Calculated properties

Compound & System & Method & Result \\
\hline
antipolar orthorhombic (Pbca) Hf0.75Zr0.25O2 & stress-free, one quasi-random Hf24Zr8O64 cell & LDA & calculated VBM–CBM gap 4.1 eV \\
gaseous Me2SO & name: dimethyl sulfoxide & ωB97X-D3(BJ) & bond distance d(C–H) 1.091 Å; bond distance d(C–S) 1.798 Å; r(S-O) 1.484 Å \\